Within CCSD(T)//ωB97X-D3(BJ), the exchange reaction RuH$_2$Cl$_2$(g) + AlH$_3$(g) → RuH$_3$Cl(g) + AlH$_2$Cl(g) (remark: not checked against measurements; a species has a lower, rearranged form; a species is a high-lying singlet, not what would really form) is found to have an enthalpy of reaction at 298 K of -47.2 kJ/mol.
the vapor-phase conversion of Ru(CH$_2$CHCH$_2$)$_2$ into RuH(CH$_2$CHCH$_2$)$_2$(CH$_3$) via CH$_4$ oxidative addition was studied in ωB97M-V//ωB97X-D3(BJ) (remark: this method missed its lab check on transition metals' reaction enthalpies; a species has a lower, rearranged form), where its enthalpy of reaction at 298 K equals -4.7 kJ/mol, its ΔG$_{rxn}$ (100 °C, 1 bar) equals 51.1 kJ/mol, its ΔG$_{rxn}$ (200 °C, 1 bar) equals 66.0 kJ/mol, its ΔG$_{rxn}$ (300 °C, 1 bar) equals 80.6 kJ/mol and its ΔG$_{rxn}$ (400 °C, 1 bar) equals 95.0 kJ/mol.
the gas-phase protolysis TaHF4 + H2 → TaH2F3 + HF was studied in CCSD(T)//ωB97X-D3(BJ) (remark: the same calculation in ωB97M-V missed its lab check on transition metals' reaction enthalpies), where its enthalpy of reaction at 298 K equals 175.1 kJ/mol.
the gas-phase ligand exchange Ti(N(CH3)2)2Cl2 + SiH2Cl2 → Ti(N(CH3)2)Cl3 + SiH2ClN(CH3)2 was studied in ωB97M-V//ωB97X-D3(BJ) (remark: not checked against measurements), where its enthalpy of reaction at 298 K equals -27.7 kJ/mol, its ΔG$_{rxn}$ (100 °C, 1 bar) equals -28.8 kJ/mol, its ΔG$_{rxn}$ (200 °C, 1 bar) equals -29.0 kJ/mol, its ΔG$_{rxn}$ (300 °C, 1 bar) equals -29.1 kJ/mol and its ΔG$_{rxn}$ (400 °C, 1 bar) equals -29.2 kJ/mol.